Simulation summary

formula & space group & system & method & remark & result \\
\hline
TaWS$_{3}$Se & Pm & Te$_\text{S}$ defect (site 6 of 6), on 1 of 12 sublattice sites & optB88-vdW & doubtful: the cells may differ in a second way, such as a distortion that only some of them made, so their differences needn't come from the stated change & density of states within about 0.4 eV of the Fermi level 0.450 states/eV per atom \\
hexagonal YSi$_{2}$ & - & Pd$_\text{Si}$ defect, on 1 of 16 sublattice sites & HISS & - & density of states within about 0.4 eV of the Fermi level 0.361 states/eV per atom \\
Rh3AuZn4 & Pmmm & Ni substituting for Au, 1 in 4 & DFT (r2SCAN) & - & density of states within about 0.4 eV of the Fermi level 0.370 states/eV per atom \\
Zr$_{5}$Se$_{3}$S & Cm & - & AM05 & - & density of states within about 0.4 eV of the Fermi level 0.645 states/eV per atom \\
NbSn$_{4}$S$_{6}$Se$_{4}$ & P3m1 & Bi$_\text{Se}$ defect (site 3 of 4), on 1 of 12 sublattice sites & BEEF-vdW & doubtful: the cells may differ in a second way, such as a distortion that only some of them made, so their differences needn't come from the stated change & density of states within about 0.4 eV of the Fermi level 0.207 states/eV per atom \\
tin germanide SnGe$_{2}$ & Pmm2 & neutral v$_\text{Ge}$ defect (site 4 of 8), periodic cell with 24 atoms & DFT (LDA) & - & density of states within about 0.4 eV of the Fermi level 0.246 states/eV per atom \\
Sc$_{4}$Te$_{4}$Se & C2/m & Br$_\text{Te}$ defect (5-fold site), on 1 of 12 sublattice sites & DFT (r2SCAN) & - & density of states within about 0.4 eV of the Fermi level 0.476 states/eV per atom \\
MgLaCd & Cmcm & - & DFT (r2SCAN) & - & density of states within about 0.4 eV of the Fermi level 0.659 states/eV per atom \\
chromium hafnium arsenide CrHfAs$_{2}$ & P$\bar{3}$m1 & Zr$_\text{Hf}$ defect, on 1 of 8 sublattice sites & DFT-PBEsol & - & density of states within about 0.4 eV of the Fermi level 0.484 states/eV per atom; net spin moment of the cell 0.000 μB; largest spin moment on one atom 2.577 μB \\
Ni-Ag-Cu compound NiAg$_{2}$Cu$_{5}$ & R3m & Li$_\text{Cu}$ defect (site 2 of 5), x_Li = 20% & DFT (r2SCAN) & - & density of states within about 0.4 eV of the Fermi level 0.408 states/eV per atom; spin polarisation near the Fermi level -22.52 %; net spin moment of the cell 0.290 μB; largest spin moment on one atom 0.383 μB \\
yttrium iron germanide Y$_{3}$Fe$_{2}$Ge$_{7}$ & P2/m & neutral Fe$_\text{i}$ defect, periodic cell with 24 atoms & DFT (LDA) & - & density of states within about 0.4 eV of the Fermi level 0.618 states/eV per atom; spin polarisation near the Fermi level -2.92 %; net spin moment of the cell 3.002 μB; largest spin moment on one atom 1.211 μB \\
NbRh & P4/mmm & Ta substituting for Nb, 1 in 16 & DFT (r2SCAN) & - & density of states within about 0.4 eV of the Fermi level 0.826 states/eV per atom \\
Pt-Pd-Ni compound Pt$_{6}$PdNi$_{8}$ & C2/m & neutral Ni$_\text{Pt}$ defect (site 1 of 2), periodic cell with 30 atoms & DFT-PBEsol & - & density of states within about 0.4 eV of the Fermi level 1.482 states/eV per atom; spin polarisation near the Fermi level -45.91 %; net spin moment of the cell 16.11 μB; largest spin moment on one atom 0.807 μB \\
iron rhodium selenide FeRhSe$_{2}$ & P$\bar{4}$m2 & Te$_\text{Se}$ defect, x_Te = 12.5% & r²SCAN+D3(BJ) & - & density of states within about 0.4 eV of the Fermi level 0.790 states/eV per atom; spin polarisation near the Fermi level 12.90 %; largest spin moment on one atom 3.164 μB \\
AlB2-type TaB$_{2}$ & - & Al$_\text{Ta}$ defect, x_Al = 25% & DFT-PBEsol & - & density of states within about 0.4 eV of the Fermi level 0.278 states/eV per atom \\
Co-Al compound Co$_{2}$Al$_{5}$ & P6$_{3}$/mmc & - & OFR2 & - & density of states within about 0.4 eV of the Fermi level 0.279 states/eV per atom \\
TaNb3Pt5 & Imm2 & - & DFT-PBEsol & - & density of states within about 0.4 eV of the Fermi level 0.907 states/eV per atom; energy of mixing from Ta4Pt5 and Nb4Pt5 in the I4/mmm structure -1.993 meV/atom \\
Ag$_{3}$AsO$_{4}$ & P$\bar{4}$3n & - & DFT (LDA) & - & density of states within about 0.4 eV of the Fermi level 0.314 states/eV per atom \\
uranium technetium carbide UTcC$_{2}$ & Pnma & N$_\text{C}$ defect (next to 2 Tc and 4 U), x_N = 12.5% & WC & - & density of states within about 0.4 eV of the Fermi level 1.276 states/eV per atom \\
zirconium titanium molybdenum nitride ZrTi$_{2}$MoN$_{2}$ & P2/m & O$_\text{N}$ defect (next to 4 Ti and 2 Zr), on 1 of 8 sublattice sites & DFT-PBEsol & - & density of states within about 0.4 eV of the Fermi level 0.514 states/eV per atom \\
scandium cobalt telluride Sc$_{6}$CoTe$_{2}$ & P$\bar{6}$2m & - & DFT-PBEsol & - & density of states within about 0.4 eV of the Fermi level 1.094 states/eV per atom \\
V-Pt-Pd compound V$_{4}$Pt$_{5}$Pd & P4/mmm & Ir$_\text{Pt}$ defect (site 3 of 3), x_Ir = 10% & mBEEF & - & density of states within about 0.4 eV of the Fermi level 0.714 states/eV per atom \\
ScZr3Zn8 & P3m1 & neutral Sc-on-Zr antisite (next to 12 Zn and 4 Zr), 36-atom cell & r²SCAN+D3(BJ) & - & density of states within about 0.4 eV of the Fermi level 0.854 states/eV per atom \\
Co-Pd compound Co$_{2}$Pd & P$\bar{6}$2m & - & optPBE-vdW & - & density of states within about 0.4 eV of the Fermi level 1.016 states/eV per atom; spin polarisation near the Fermi level -72.65 %; largest spin moment on one atom 1.808 μB \\